1. W₄AlLiSi₇N₁₆ [R3̄m]: HSE06 bandgap calculated with spin–orbit coupling (SOC) 2.77 eV
2. Al₂Ga₄P₄S₃ [Cmc2₁]: r²SCANh bandgap calculated with spin–orbit coupling (SOC) 3.05 eV, E_hull (compound itself excluded from the hull) 35 meV per atom
3. GdFe3O6 [P21/c]: HSE06 bandgap calculated with spin–orbit coupling (SOC) 2.80 eV
4. PbBi₂Si₃O₁₂Te [P2₁3]: HSE06 bandgap calculated with spin–orbit coupling (SOC) 4.48 eV
5. CaGe5P6Se17S [Pc]: HSE06 bandgap calculated with spin–orbit coupling (SOC) 2.29 eV
6. RbHf₆C₂N₄F₂₁ [C2/m]: r²SCANh bandgap calculated with spin–orbit coupling (SOC) 4.81 eV, E_hull (compound itself excluded from the hull) 38 meV per atom
7. Ti₃ZrCa₄Si₄O₂₀ [P1̄]: PBE0 bandgap calculated with spin–orbit coupling (SOC) 5.66 eV, E_hull (compound itself excluded from the hull) 8 meV per atom
8. GeSi₇C₈ [P6₃mc]: HSE06 bandgap calculated with spin–orbit coupling (SOC) 3.06 eV, density 3.62 g/cm³, E_hull (compound itself excluded from the hull) 53 meV per atom